Simulation summary

crystal; case; theory; remark; result
otherwise Cl-covered Si(001)-2×1; reaction H2S(g) → SH* + H* (dissociative adsorption) at the two atoms of one dimer (bare Si and bare Si), 2.36 nm² cell; HSE06-D3(BJ)//r2SCAN+rVV10 with a CCSD(T) cluster correction; r2SCAN+rVV10 missed its lab check on barriers; "energy barrier measured from the adsorbed state 0.40 eV; E_TS − E(separated reactants) -0.73 eV; E_a,rev 2.03 eV"
β-Si3N4(0001) with 6.0 surface NH2 and 6.0 surface NH species per square nanometre; reaction N-H* + GaMe3 → N-GaMe2* + CH4 (first ligand exchange), 1.50 nm² cell; r2SCAN+rVV10; this method missed its lab check on barriers; "energy barrier measured from the adsorbed state 1.38 eV; E_TS − E(separated reactants) 0.31 eV; energy barrier of the reverse surface reaction, from adsorbed products 1.42 eV"
hydroxylated wurtzite ZnO(0001), with 5.6 bridging OH per nm²; "reaction O-ZnEt* → O-ZnH* + CH2=CH2 (β-hydride elimination; following O-H* + ZnEt2 → O-ZnEt* + C2H6; the grafted Zn is bonded to one O and one OH of the surface), 1.08 nm² cell"; r2SCAN+rVV10; "not checked against measurements; the polar slab has an unscreened field"; "E_act 1.70 eV; energy barrier of the reverse surface reaction, from adsorbed products 0.67 eV"
a-SiO2 slab with 4.1 surface OH per nm²; reaction CCTBA → Co2(CO)5(C6H10)* + CO (CCTBA = dicobalt hexacarbonyl tert-butylacetylene), 1.45 nm² cell; optB88-vdW//r2SCAN+rVV10; "r2SCAN+rVV10 missed its lab check on barriers; a lower path may exist; one patch of a glass that a learned potential made; the saddle may be that of another motion; the slab has a lower form"; "reaction barrier from the adsorbed state 1.71 eV; energy of the transition state with respect to the separated reactants 0.35 eV"
bare (110) face of molybdenum; "reaction Ru(C6H6)(chd) → C12H13Ru* + H* (by C-H scission; Ru(C6H6)(chd) = (benzene)(1,3-cyclohexadiene)ruthenium), 1.12 nm² cell"; rev-vdW-DF2//r2SCAN+rVV10; "r2SCAN+rVV10 missed its lab check on barriers; crowded by its periodic images; the adsorbed molecule has a nearly broken bond"; reaction barrier from the adsorbed state 1.42 eV
hydrogen-passivated Si0.5Ge0.5(100)-(2×1) surface with a single H on every dimer atom; reaction Ge2H6 → GeH2(GeH3)* + H* (opening one of the surface's Si-Ge bonds), 1.22 nm² cell; HSE06-D3(BJ)//r2SCAN+rVV10; "r2SCAN+rVV10 missed its lab check on barriers; one random arrangement of the alloy"; "reaction barrier from the adsorbed state 2.07 eV; energy of the transition state with respect to the separated reactants 1.51 eV"
bare RuO2(110) surface; reaction HfCl4 → HfCl3* + Cl* (dissociative adsorption), 1.18 nm² cell; RPBE//r2SCAN+rVV10; "r2SCAN+rVV10 missed its lab check on barriers; a higher saddle may lie on the way; its electronic state is in doubt; r2SCAN+rVV10's magnetism here may be an artefact"; "energy barrier measured from the adsorbed state 0.17 eV; E_TS − E(separated reactants) -0.92 eV; E_a,rev 0.05 eV"
hydroxylated m-ZrO2(-111), bridging OH coverage 4.5 nm⁻²; reaction O-H* + hexyne → O-(hexyne·H)* (hexyne = 3-hexyne), 1.33 nm² cell; ωB97M-V//r2SCAN+rVV10; "r2SCAN+rVV10 missed its lab check on barriers; a lower path may exist"; "reaction barrier from the adsorbed state 1.28 eV; energy of the transition state with respect to the separated reactants 0.43 eV"
clean GaN(10-10), strained by −3.0% in its plane; "reaction NH3(g) → NH2* + H* (dissociative adsorption; NH2 goes to the Ga atom and H to the N atom) at two bonded surface atoms (bare Ga and bare N), 1.24 nm² cell"; HSE06-D3(BJ)//r2SCAN+rVV10; r2SCAN+rVV10 missed its lab check on barriers; "energy barrier measured from the adsorbed state 0.92 eV; E_TS − E(separated reactants) -0.82 eV; E_a,rev 1.69 eV"
(001)-(2×1) surface of Si0.25Ge0.75 strained to silicon (−3.0%), hydrogen-terminated away from the reaction site; reaction Cl* + H* → HCl(g) (recombinative desorption) at the two atoms of one dimer (Si-Cl and Si-H), 2.36 nm² cell; HSE06-D3(BJ)//r2SCAN+rVV10; "r2SCAN+rVV10 missed its lab check on barriers; no saddle was found; one random arrangement of the alloy"; E_act 2.98 eV
(111) face of germanium capped with hydrogen atoms; reaction Cl(g) + H* → HCl(g) (abstraction by a radical) at a surface Ge atom, 1.25 nm² cell; RPBE//r2SCAN+rVV10; r2SCAN+rVV10 missed its lab check on barriers; "energy barrier measured from the adsorbed state 0.31 eV; E_TS − E(separated reactants) -1.12 eV; energy barrier of the reverse surface reaction, from adsorbed products 0.73 eV"
amorphous HfO2 with 6.7 OH per nm²; "reaction O-H* + O-Hf(NEtMe)3* → (O)2Hf(NEtMe)2* + HNEtMe (later ligand exchange; following O-H* + Hf(NEtMe)4 → O-Hf(NEtMe)3* + HNEtMe; the grafted Hf is bonded to two O and one OH of the surface), 1.19 nm² cell"; rev-vdW-DF2//r2SCAN+rVV10; "r2SCAN+rVV10 missed its lab check on barriers; one patch of a glass that a learned potential made"; "barrier height with respect to the start of the path 0.18 eV; energy barrier of the reverse surface reaction, from adsorbed products 0.42 eV"
a-SiOCN containing 11 at.% H (Si40O40N18C10H14 cell); reaction Si-C + HF → Si-F + H-C of one molecule with one Si-C bond, at the bond with the lowest transition state found; rev-vdW-DF2 on r2SCAN+rVV10 geometries; "barely checked against measurements; the glass is a bond-switching model; probably about 0.2 eV too low, to judge by coupled cluster on molecules"; barrier to reaction from the molecule's energetically most favourable state beside the bond 1.26 eV
amorphous TiO2 with 4.1 OH per nm²; reaction O-H* + HfCp(OMe)3 → O-Hf(OMe)3* + CpH (HfCp(OMe)3 = (cyclopentadienyl)trimethoxohafnium), 1.46 nm² cell; ωB97M-V//r2SCAN+rVV10; "r2SCAN+rVV10 missed its lab check on barriers; a higher saddle may lie on the way; one patch of a glass that a learned potential made"; "reaction barrier from the adsorbed state 1.34 eV; energy of the transition state with respect to the separated reactants -1.07 eV"
H-terminated 4H-SiC(0001); "reaction SiH4(g) + H* → SiH3* + H2(g) (exchange with a surface group; the molecule's Si atom gives one of its own H atoms to the leaving group, and takes the surface's) at a surface Si atom, 0.98 nm² cell"; RPBE//r2SCAN+rVV10; "not checked against measurements; the saddle covers only part of the step"; "energy barrier measured from the adsorbed state 2.26 eV; E_TS − E(separated reactants) 2.32 eV; energy barrier of the reverse surface reaction, from adsorbed products 0.12 eV; energetic span δE, max(E_j − E_i) with state j after state i, desorption included 2.32 eV"
Ti(0001) + 0.8 Cl nm⁻² (terrace); etch step *TiCl + *Cl → TiCl2(g) (the Ti is an adatom, and takes Cl from the terrace), 1.19 nm² cell; rev-vdW-DF2//r2SCAN+rVV10; "not checked against measurements; its electronic state is in doubt; r2SCAN+rVV10's magnetism here may be an artefact; the saddle may be that of another motion"; "E_act 0.14 eV; transition-state energy relative to the adsorbed products 0.00 eV"
bare NiO(100) surface; etch step CH3Cl(g) → CH3 (on 1 Ni) + Cl (on 1 Ni) (CH3Cl breaking its C-Cl bond), 1.38 nm² cell; RPBE//r2SCAN+rVV10; "not checked against measurements; a structure isn't fully relaxed; its electronic state is in doubt; no Hubbard U"; "energy barrier from the adsorbed state 1.50 eV; E_TS − E_separated reactants 1.64 eV; reverse reaction barrier 1.40 eV; overall energy barrier (largest energy rise from any state to any later state) 1.64 eV"
model native oxide of Mo: a-MoO3, 4.1 OH nm⁻²; "reaction Ru(dmpd)2 → C14H21Ru* + H* (by C-H scission; Ru(dmpd)2 = bis(2,4-dimethylpentadienyl)ruthenium), 1.46 nm² cell"; rev-vdW-DF2//r2SCAN+rVV10; "r2SCAN+rVV10 missed its lab check on barriers; a structure isn't fully relaxed; from a constrained structure, not a true saddle; includes a surface proton's move; its electronic state is in doubt; one patch of a glass that a learned potential made"; reaction barrier from the adsorbed state 1.62 eV
H-covered Si0.75Ge0.25(001) 2×1 surface, epitaxially strained by −1.0% to match Si; "reaction SiH4(g) + H* → SiH3* + H2(g) (exchange with a surface group; the molecule's Si atom gives one of its own H atoms to the leaving group, and takes the surface's) at a surface Si atom, 2.36 nm² cell"; r2SCAN+rVV10; "not checked against measurements; one random arrangement of the alloy"; "energy barrier measured from the adsorbed state 2.36 eV; E_TS − E(separated reactants) 2.16 eV; energy barrier of the reverse surface reaction, from adsorbed products 2.35 eV; energetic span δE, max(E_j − E_i) with state j after state i, desorption included 2.36 eV"
otherwise Cl-terminated Ge(001)-(2×1); reaction AsH3(g) → AsH2* + H* (dissociative adsorption) at the two atoms of one dimer (bare Ge and bare Ge), 2.56 nm² cell; rev-vdW-DF2//r2SCAN+rVV10; r2SCAN+rVV10 missed its lab check on barriers; "energy barrier measured from the adsorbed state 0.89 eV; E_TS − E(separated reactants) -0.18 eV; E_a,rev 1.36 eV"
clean β-Ga2O3(010); ligand transfer O* + MoF6 → O-MoF5* + F*, which hands F to a top Ga atom (originally bonded to 3 O), 1.37 nm² cell; rev-vdW-DF2//r2SCAN+rVV10; "not checked against measurements; a surface atom is also pulled from its site; the surface is metastable, as it has a lower form"; energy barrier from the adsorbed state 0.58 eV
otherwise clean Si(001)-2×1 with one Ga atom in the nearest top site of the same kind that isn't bonded to the site; reaction Cl* + H* → HCl(g) (recombinative desorption) at the two atoms of one dimer (Si-Cl and Si-H), 2.36 nm² cell; RPBE//r2SCAN+rVV10; "r2SCAN+rVV10 missed its lab check on barriers; a lower path may exist; no saddle was found"; E_act 2.34 eV
amorphous InGaZnO4 with an areal OH density of 6.9 groups/nm²; "reaction O-H* + O-MoO2Cl* → (O)2MoO2* + HCl (later ligand exchange; following O-H* + MoO2Cl2 → O-MoO2Cl* + HCl; the grafted Mo is bonded to one O and one OH of the surface), 1.16 nm² cell"; rev-vdW-DF2//r2SCAN+rVV10; "r2SCAN+rVV10 missed its lab check on barriers; one patch of a glass that a learned potential made"; "E_act 0.55 eV; energy barrier of the reverse surface reaction, from adsorbed products 0.14 eV; energetic span δE, max(E_j − E_i) with state j after state i, desorption included 0.82 eV"
amorphous ZrSiO4; reaction Si-O + H2O → Si-OH + H-O of one molecule with one Si-O bond, at one 1.64 Å bond picked as typical, with the attacked Si bonded to 4 O, and the leaving O to 1 Si and 2 Zr at angles of 113° and 132° to the bond; PBE0-D3(BJ) on r2SCAN+rVV10 geometries; "barely checked against measurements; a learned potential made the glass; other bonds change too; probably about 0.2 eV too low, to judge by coupled cluster on molecules; the search is unsure in glasses with a metal; the highest of 3 saddles; the H passes by way of another atom; includes the molecule's move from another atom, where it may react more easily; a higher saddle may lie on the way"; barrier to reaction from the molecule's energetically most favourable state beside the bond 2.08 eV
Ru(0001) surface, no adsorbates or surface termination groups; "reaction Br* + H* → HBr (ligand's removal by adsorbed hydrogen; following HBr → Br* + H*), 1.01 nm² cell"; RPBE//r2SCAN+rVV10; not checked against measurements; "E_act 2.05 eV; reverse barrier relative to an intermediate state 0.13 eV; energetic span δE, max(E_j − E_i) with state j after state i, desorption included 2.05 eV"
a-Al2O3 slab with 7.2 surface OH per nm²; reaction MoO2Br2 → MoO2Br* + Br*, 1.11 nm² cell; rev-vdW-DF2//r2SCAN+rVV10; "r2SCAN+rVV10 missed its lab check on barriers; includes a surface proton's move; one patch of a glass that a learned potential made; other bonds change too; the slab has a lower form"; reaction barrier from the adsorbed state 1.27 eV
bare Cu(111); reaction H2 → H* + H*, 0.88 nm² cell; RPBE//r2SCAN+rVV10; r2SCAN+rVV10 missed its lab check on barriers; "reaction barrier from the adsorbed state 0.77 eV; energy of the transition state with respect to the separated reactants 0.79 eV"
bare TiN(100) surface; "reaction Mo(cht)(CO)3 → MoC10H8O3* (in which its C bonds to the surface's N; Mo(cht)(CO)3 = tricarbonyl(cycloheptatriene)molybdenum), 1.16 nm² cell"; optB88-vdW//r2SCAN+rVV10; "r2SCAN+rVV10 missed its lab check on barriers; the adsorbed molecule has a nearly broken bond"; reaction barrier from the adsorbed state 1.33 eV